First-principles data

NbNi$_2$BO$_6$ [Pnma, no. 62] by r²SCAN+U => c-axis hole effective mass 3.2 mₑ, hole effective mass along [100] 3.6 mₑ, m$_h$* along b 16 mₑ
YEr$_2$Li$_3$Se$_6$ [C2/m, no. 12] by r2SCAN meta-GGA => out-of-plane hole effective mass (⊥ ab) 0.36 mₑ, hole effective mass along [100] 1.8 mₑ, m$_h$* along b 1.8 mₑ
PaNi$_2$Cs$_2$S$_4$ [C2/m, no. 12] by r2SCAN meta-GGA => hole effective mass at 5 degrees from the direction perpendicular to the ab plane 1.5 mₑ, m$_h$* along b 2.3 mₑ, m$_h$* (5° from a) 4.0 mₑ
CuAs$_2$F$_8$ [C2/m, no. 12] by r²SCAN+rVV10 => hole mass m$_h$ at 22 degrees from [101] 4.0 mₑ, m$_h$* along b 12 mₑ
PaBa$_2$P$_3$ [C2/m, no. 12] by r²SCAN+rVV10 => hole mass m$_h$ at 7 degrees from [10$\bar{1}$] 0.54 mₑ, m$_h$* along b 2.3 mₑ, hole mass m$_h$ at 5 degrees from [101] 3.0 mₑ
silver hexathiohypodiphosphate [P2$_1$2$_1$2$_1$, no. 19] by r2SCAN meta-GGA => hole effective mass along [100] 1.1 mₑ, c-axis hole effective mass 5.9 mₑ, m$_h$* along b 7.0 mₑ
DyPrLi$_2$O$_2$Se$_2$ [P4mm, no. 99] by r2SCAN meta-GGA => valence-band hole effective mass within the ab plane 0.62 mₑ, c-axis hole effective mass 1.6 mₑ
FeNa$_5$Cl$_8$ [Cmmm, no. 65] by r²SCAN+U+rVV10 => hole effective mass along [100] 5.4 mₑ, c-axis hole effective mass 15 mₑ, m$_h$* along b 26 mₑ